Simulation summary

PBE predicts that a (100) slab of BaCoNiAs<sub>2</sub> (barium cobalt nickel arsenide) (I-4m2) (slab thickness = 4.0 Å) has a surface energy of 0.7 J/m².

LDA predicts that a (11-20) slab of PdPtTe<sub>2</sub> (palladium platinum telluride) (R3m) (slab thickness = 6.0 Å) (remark: doubtful: it includes the strain energy of another functional's geometry) has a surface energy of 0.8 J/m².

PBEsol gives ScInGa<sub>2</sub>O<sub>6</sub> (scandium indium gallium oxide) (R3) a calculated band gap of 2.6 eV.

LDA predicts that a (101) slab of bct C (I4/mmm) (slab thickness 6.5 Å, H-passivated) has a distance between the film's outermost nuclei other than H of 5.046 Å and a shortest distance between two atoms other than H of 1.497 Å.

PBE+D3(BJ) gives an atomically thin sheet of FeNbTe<sub>3</sub> (iron niobium telluride) (P2<sub>1</sub>/m) (layer count 1) a net moment of 0.4 μB per atom.

r2SCAN gives Sb incorporated on the Ge sublattice in GeSi<sub>6</sub>Sn (P-42m) (substituted fraction x = 1/4) a calculated widest gap near the Fermi level of 0.259 eV and a calculated gap between filled and empty levels of 0.000 eV.

PBEsol gives the (001) surface of Mo (Im-3m) (15.8 Å film) (remark: doubtful: it includes the strain energy of another functional's geometry) a surface energy of 3.6 J/m². As measured, Mo (bcc, Im-3m) has a mean surface energy of 2.2 J/m².

PBEsol predicts that Sb incorporated on the Pb sublattice in TaPbS<sub>2</sub> (tantalum lead sulfide) (P6<sub>3</sub>/mmc) (substituted fraction x = 1/8) has a lattice constant a of 3.321 Å, a lattice constant c of 17.73 Å, a mean distance from the doped site to its 2 nearest neighbours of 2.840 Å and a change in volume per atom of -0.599 %.